Na3Ti2Si2O8(PO4) in Cc; DFT-r2SCAN; V/N 12.1 Å3/atom